We ran HSE06 hybrid DFT on the Cl(O) defect in yttrium indate (P63cm, hexagonal) (multiplicity 6, Wyckoff letter c, fractional position 0.36, 0, 0.44) and found that its transition level above valence band (+1/0) is 3.56 eV and its transition level below conduction band (+1/0) is 0.03 eV.
When the (100) surface of Np2Se5 (neptunium selenide) (P42/nmc, tetragonal) (terminated by Se over Np2Se3) is calculated with r2SCAN meta-GGA, the tensile surface stress averaged over directions is 1.7 N/m.
When a V(Zn)-V(O) pair in zincite (zinc monoxide) is calculated with PBE0, the transition level above valence band (+2/+1) is 0.40 eV and the transition level above valence band (+1/0) is 0.81 eV.
We ran r2SCAN with HSE06 band edges on the V(F) defect in Ca5(BO3)3F (Cm, monoclinic) (at the allowed chemical potentials that minimize its formation energy) and found that its formation energy with Fermi level at valence band top (charge +1) is -2.02 eV, its formation energy with Fermi level at valence band top (charge 0) is 1.43 eV and its formation energy with Fermi level at valence band top (charge -1) is 6.55 eV.